DFT results

We ran PET-OMat-S+D3(BJ) (machine-learned potential) on the (100) facet of tetragonal Mg4MnSTe4 (I-4, #82) (19.7 Å slab) and found that its surface energy σ is 0.7 J/m2.

We ran HSE on Pb substituting for Bi in LaBiAl2O6 (R32) (1 in 4) and found that its calculated widest DOS gap near the Fermi level EF is 2.701 eV, its calculated HOMO-LUMO energy gap ΔEHL is 0.917 eV, its net μ_spin per cell is 1 Bohr magnetons and its max. atomic spin moment ms is 0.239 Bohr magnetons.

When Nb10Ge7 (P-31m) is calculated with HSE (remark: doubtful: it includes the strain energy of another functional's geometry), the formation energy from the elements is -0.6 eV atom⁻¹.

When the (100) facet of tetragonal ordered Mg0.4Zn0.6Se (I-4m2, #119) (4.1 Å slab) is calculated with WC, the calculated smallest valence-to-conduction band gap at the same k-point is 2.940 eV.

We ran HSE on YSeF (P63/mmc) and found that its a-axis lattice constant is 4.081 Å, its c-axis lattice parameter is 17.83 Å, its mass per unit volume is 4.827 g/cc, its mean nearest-neighbour distance is 2.597 Å and its minimum distance between any two atoms is 2.356 Å.

We ran optB86b-vdW on In3As2Sb (P-3m1) and found that its density of electronic states g(E) within roughly 0.4 eV on either side of the Fermi level is 0.493 states/eV per atom.

When monoclinic MgCd3HgSeTe4 (Cm, #8) is calculated with LDA (remark: doubtful: it includes the strain energy of another functional's geometry), the energy relative to the composition-weighted average of Cd4HgSeTe4 and Mg4HgSeTe4 in their Imm2 forms is 6.352 meV atom⁻¹.

When LaRh2O6 (P-31m) is calculated with GGA-PBEsol, the formation energy from the elements is -1.5 eV atom⁻¹.